Calculated properties

rVV10 predicts that a neutral W vacancy in NbWS3Te (P3m1) (under +0.8% of biaxial strain in the (0001) plane (on the ordered crystal's own axes), 24-atom cell, from the pure elements) (remark: doubtful: it includes the strain energy of another functional's geometry) has an E_form of 2.30 eV.